Simulation summary

Compound	Space group	System	Functional	Result
FePt2Ni	C2/m	-	optB86b-vdW	density of states within about 0.4 eV of the Fermi level 1.100 states/eV per atom; spin polarisation near the Fermi level -39.99 %; largest spin moment on one atom 2.923 μB
D019 Ti3In	P63/mmc	-	DFT (r2SCAN)	density of states within about 0.4 eV of the Fermi level 1.122 states/eV per atom
In6S2Se2Te5	C2/m	on the lattice of Sb6S2Se2Te5	r2SCAN+D3(BJ)	density of states within about 0.4 eV of the Fermi level 0.221 states/eV per atom
Ti3WSSe7	Pm	-	rVV10	density of states within about 0.4 eV of the Fermi level 0.562 states/eV per atom